Simulation summary

crystal & space group & case & functional & remark & ΔE_f [eV atom⁻¹] \\
\hline
triclinic AlAs4Ga5Sb2 & P1 & - & PBE & - & -0.3 \\
RhTaTe4 & - & ultrathin sheet & RPBE & doubtful: it includes the strain energy of another functional's geometry & -0.4 \\